[r²SCAN (VASP)] Au (#225), Au-site Ga at the (111) ISF (remark: this method missed its lab check): Δγ per 1% of sites (dilute random solution estimate) = -2.7 mJ/m²
[r²SCAN (VASP)] Ag (#225), Ag-site Zn at the (111) ISF (remark: this method missed its lab check; no larger than its uncertainty): Δγ per 1% of sites (dilute random solution estimate) = -0.2 mJ/m²